With DFT-LDA, we obtain for RhPtNiGa (110) (F-43m) (slab thickness = 8.4 Å) a DOS near E_F (about ±0.2 eV) of 1.275 states/eV per atom, a spin polarization near the Fermi level of -39.14 % and a maximum local spin moment of 0.523 μB.

With r2SCAN+SOC, we obtain for Sc2Al3Ge2 (100) (C2/m) (slab thickness = 14.4 Å) a DOS near E_F (about ±0.2 eV) of 0.388 states/eV per atom.

With r2SCAN+SOC, we obtain for the (001) surface of Fe3Co2 (I4/mmm) (7.0 Å film) a theoretical energy gap of 0.00 eV.

With r2SCAN meta-GGA, we obtain for the (110) surface of Ca4ZrPd5 (P4/mmm) (9.7 Å film) a γ_surf of 0.87 J/m^2.

Calculations on ordered Mg0.5Cd0.5S (11-20) (R3m) (slab thickness = 4.1 Å) with HSE06 hybrid DFT yield an ionization potential of 6.93 eV.

With HISS, we obtain for the neutral Hf vacancy (V_Hf) in ordered Hf0.5Zr0.5Al2 (F-43m) (24-atom supercell) a DOS near E_F (about ±0.4 eV) of 0.317 states/eV per atom.

With HISS+SOC, we obtain for a free-standing 2D crystal of Ga3TeSeS (Cm) (1 monolayer) (remark: doubtful) an ionization potential of 5.80 eV.

Calculations on AuAlClBr3 (P1) with rVV10 yield an electron band mass of 0.37 mₑ.

Calculations on Sc4Ga2Ge3O15 (Cc) with MACE-MPA-0 (machine-learned potential) yield a K_0 of 136 GPa.

With r2SCAN meta-GGA, we obtain for Ba6Sr5Mg (C2/m) a theoretical energy gap of 0.00 eV.

With DFT (PBEsol), we obtain for SrMg2InGe (I4mm) a DOS near E_F (about ±0.2 eV) of 0.277 states/eV per atom, a Voigt–Reuss–Hill shear modulus of 31.43 GPa, a Young's modulus E in the Hill approximation of 76.12 GPa, an elastic stiffness coefficient c11 of 75.16 GPa, an elastic stiffness coefficient c12 of 27.21 GPa and an elastic stiffness coefficient c13 of 25.24 GPa.

Calculations on TiNb5Co4Ni2 (Imm2) with PET-OMat-S (machine-learned potential) (remark: doubtful: the cell and its end members may not have kept one structure) yield a TiNb5Co6–TiNb5Ni6 mixing energy (Immm endmembers as reference) of 3.728 meV per atom.